DFT results

crystal, symmetry, system, functional, remark, r2SCAN adsorption energy of H relative to that of N [eV]
HfSi, "I41/amd, no. 141", slab: large, r2SCAN meta-GGA, +0.71 eV on another face, 0.96
hexagonal NbSi2, -, slab: large, r2SCAN meta-GGA, +1.10 eV and +0.81 eV on other faces, 1.55